First-principles data

Calculations on In1 Ta8 Te1 in P42/m, No. 84 with r²SCAN+rVV10 yield a shear modulus of 82 GPa and a Young's modulus of 215 GPa.